[HSE06] near-interface V_N in a pseudomorphic Al₀.₅Ga₀.₅N/GaN(0001) heterostructure, GaN side of interface 2, the N-face (0001̄) of GaN facing Al₀.₅Ga₀.₅N, 3.6 Å in, 4 Ga neighbours (remark: one site in one model; a metastable level; this method missed its lab check): ε(+2/+1) − E_VBM, Al₀.₅Ga₀.₅N = 0.70 eV, energy from the +2/+1 defect transition level up to the Al₀.₅Ga₀.₅N CBM = 3.45 eV